{"formula": "α-cristobalite SiO2(101) with 4.9 single silanols per nm²", "case": "reaction O-SiH(NMe2)2* + OH → O-Si(NMe2)2(OH)* + H (ligand's substitution by a radical; following O-H* + SiH(NMe2)3 → O-SiH(NMe2)2* + HNMe2; the grafted Si is bonded to one O of the surface), 1.63 nm² cell", "xc": "rev-vdW-DF2//r2SCAN+rVV10", "remark": "not checked against measurements; the surface has already gained unpaired spins", "E_ads before reaction (negative = bound) [eV]": -1.82}
{"formula": "Cl-covered Si(001)-2×1", "case": "reaction SiCl2(g) + Cl* → SiCl3* (insertion in a surface bond) at a surface Si atom, 2.36 nm² cell", "xc": "ωB97M-V//r2SCAN+rVV10", "remark": "not checked against measurements", "E_ads before reaction (negative = bound) [eV]": -0.31, "reaction energy from separated reactants to product [eV]": -1.50}
{"formula": "adsorbate-free Si(001)-(2×1)", "case": "reaction Si2H6(g) → Si2H5* + H* (dissociative adsorption) at neighbouring atoms of two dimers in one row (bare Ge and bare Ge), A = 2.36 nm² per surface cell", "xc": "RPBE//r2SCAN+rVV10", "remark": "not checked against measurements", "E_ads before reaction (negative = bound) [eV]": 0.16}
{"formula": "(0001) surface of β-Si₃N₄ covered by 6.0 NH₂ and 6.0 NH per nm²", "case": "reaction N-SiH2(NEt2)* + H → N-SiH2* + HNEt2 (ligand's removal by a hydrogen atom; following N-H* + SiH2(NEt2)2 → N-SiH2(NEt2)* + HNEt2; the grafted Si is bonded to one NH of the surface), A = 1.50 nm² per surface cell", "xc": "HSE06-D3(BJ)//r2SCAN+rVV10 with a CCSD(T) cluster correction", "remark": "not checked against measurements", "E_ads before reaction (negative = bound) [eV]": 0.01, "energy change on going from the separated reactants to the separated products [eV]": 0.03}